{"formula": "thallous thiocarbonate", "sg": "C2/c", "xc": "r²SCAN+rVV10", "gap slope with pressure [meV/GPa]": -237, "calculated gap slope with log volume [eV]": 4.38, "calculated least direct gap slope with log volume [eV]": 2.02, "hydrostatic bulk modulus [GPa]": 18.5}
{"formula": "NiZnF4", "sg": "Cmmm", "xc": "r²SCAN+U", "shear modulus [GPa]": 40.6, "Young's modulus [GPa]": 110, "Poisson ratio": 0.35, "density [g/cm³]": 4.88, "hydrostatic bulk modulus [GPa]": 120, "universal anisotropy index": 2.2}
{"formula": "AlPtPdLa", "sg": "P-6m2", "xc": "r2SCAN meta-GGA", "volume [Å³/atom]": 21}
{"formula": "AlAg6Y2", "sg": "P-3m1", "xc": "r2SCAN meta-GGA", "volume [Å³/atom]": 20}